Computed values

[DFT-r2SCAN] heavily doped Ge (Fd-3m) with B substituting for 1.56% of the host atoms (6.8×10²⁰ cm⁻³), periodically repeated neutral dopants, lattice constants fixed at the undoped r2SCAN values (remark: not checked against measurements): calculated change in the band gap from the dopants' lattice strain alone = 0.050 eV
[DFT-r2SCAN] Tl-substituted Ge (Fd-3m, dopant site fraction 3.12%, dopant density 1.4×10²¹ cm⁻³), periodically repeated neutral dopants, lattice constants fixed at the undoped r2SCAN values (remark: not checked against measurements): calculated change in the band gap from the dopants' lattice strain alone = -0.060 eV
[DFT-r2SCAN] Si (Fd-3m) with C on 1.56% of the Si sites (7.7×10²⁰ cm⁻³), periodic array of neutral dopants, at the undoped r2SCAN lattice (remark: not checked against measurements): calculated change in the band gap from the dopants' lattice strain alone = -0.032 eV
[DFT-r2SCAN] F-43m phase of GaAs with Cd-for-Ga substitution at 6.25% of the Ga positions (doping level 1.4×10²¹ cm⁻³), periodically repeated neutral dopants, lattice constants fixed at the undoped r2SCAN values (remark: not checked against measurements): calculated change in the band gap from the dopants' lattice strain alone = -0.099 eV
[DFT-r2SCAN] heavily doped Ge (Fd-3m) with Sn substituting for 0.781% of the host atoms (3.4×10²⁰ cm⁻³), periodically repeated neutral dopants, lattice constants fixed at the undoped r2SCAN values (remark: not checked against measurements): calculated change in the band gap from the dopants' lattice strain alone = -0.013 eV
[DFT-r2SCAN] Si (Fd-3m) with N on 1.56% of the Si sites (7.7×10²⁰ cm⁻³), periodic array of neutral dopants, at the undoped r2SCAN lattice, site symmetry 3m (remark: not checked against measurements; another form is close in energy, and other methods may prefer it): calculated change in the band gap from the dopants' lattice strain alone = -0.023 eV
[DFT-r2SCAN] heavily doped Si (Fd-3m) with Bi substituting for 1.85% of the host atoms (9.2×10²⁰ cm⁻³), periodically repeated neutral dopants, lattice constants fixed at the undoped r2SCAN values (remark: not checked against measurements): calculated change in the band gap from the dopants' lattice strain alone = 0.022 eV
[DFT-r2SCAN] As-substituted Si (Fd-3m, dopant site fraction 3.12%, dopant density 1.5×10²¹ cm⁻³), periodically repeated neutral dopants, lattice constants fixed at the undoped r2SCAN values (remark: not checked against measurements): calculated change in the band gap from the dopants' lattice strain alone = 0.000 eV
[DFT-r2SCAN] Ge (Fd-3m) with Ga on 1.56% of the Ge sites (6.8×10²⁰ cm⁻³), periodic array of neutral dopants, at the undoped r2SCAN lattice (remark: not checked against measurements): calculated change in the band gap from the dopants' lattice strain alone = 0.000 eV
[DFT-r2SCAN] F-43m GaAs host with zinc incorporated at 1.56% of the gallium lattice positions (3.4×10²⁰ cm⁻³), periodically repeated neutral dopants, lattice constants fixed at the undoped r2SCAN values (remark: not checked against measurements): calculated change in the band gap from the dopants' lattice strain alone = 0.005 eV
[DFT-r2SCAN] heavily doped Si (Fd-3m) with B substituting for 0.463% of the host atoms (2.3×10²⁰ cm⁻³), periodically repeated neutral dopants, lattice constants fixed at the undoped r2SCAN values (remark: not checked against measurements): calculated change in the band gap from the dopants' lattice strain alone = -0.007 eV
[DFT-r2SCAN] Ge (Fd-3m) with Bi on 3.12% of the Ge sites (1.4×10²¹ cm⁻³), periodic array of neutral dopants, at the undoped r2SCAN lattice (remark: not checked against measurements; rough, as the carriers share unlike valleys): calculated change in the band gap from the dopants' lattice strain alone = -0.097 eV
[DFT-r2SCAN] F-43m phase of GaAs with C-for-As substitution at 6.25% of the As positions (doping level 1.4×10²¹ cm⁻³), periodically repeated neutral dopants, lattice constants fixed at the undoped r2SCAN values (remark: not checked against measurements): calculated change in the band gap from the dopants' lattice strain alone = 0.292 eV
[DFT-r2SCAN] F-43m GaAs host with zinc incorporated at 3.12% of the gallium lattice positions (6.9×10²⁰ cm⁻³), periodically repeated neutral dopants, lattice constants fixed at the undoped r2SCAN values (remark: not checked against measurements): calculated change in the band gap from the dopants' lattice strain alone = 0.009 eV
[DFT-r2SCAN] heavily doped Si (Fd-3m) with In substituting for 0.463% of the host atoms (2.3×10²⁰ cm⁻³), periodically repeated neutral dopants, lattice constants fixed at the undoped r2SCAN values (remark: not checked against measurements): calculated change in the band gap from the dopants' lattice strain alone = 0.005 eV